Simulation summary

r2SCAN with a full core hole predicts that an O atom (neighbours Ga at 1.87 Å (which has 5 O), Zn at 1.92 Å (5 O), Ga at 1.93 Å (5 O)) in low-density amorphous InGaZnO₄ (5.53 g/cm³) (non-defective cell, melt-quench realization 2, spectrum broadened by 1 eV, photon energies calibrated using the experimental ZnO peak) (remark: not checked against measurements; a learned potential made the glass) has an oxygen K-edge photoabsorption cross section at peak 1 of 3 of 1.02 Mb, an O K-edge absorption cross section at the 2nd of 3 peaks of 1.05 Mb and an absolute height of the 3rd of 3 oxygen K-edge absorption peaks of 0.36 Mb.